Simulation summary

The reaction Si-O + H2S → Si-SH + H-O of one molecule with one Si-O bond in 7 at.% F-doped silica glass (SiOF) modeled as Si36F8O68 (at one 1.59 Å bond picked as typical, with the attacked Si bonded to 1 F and 3 O, and the leaving O to 2 Si at an angle of 153° to the bond) was studied in PBE0-D3(BJ) on r²SCAN+rVV10 geometries (remark: not checked against measurements; the glass is a bond-switching model), where its energy of the pre-reaction complex relative to the gas-phase molecule and the bare glass equals -0.28 eV. Within r²SCAN+rVV10, pristine rutile SnO2(110) after adsorption of 0.8 HF/nm² (A = 1.29 nm² per surface cell) (remark: sensitive to the slab's thickness) is found to have a highest occupied energy level in the top half of the slab with respect to vacuum of -7.89 eV and a LUMO level of the upper half of the slab relative to vacuum of -6.41 eV.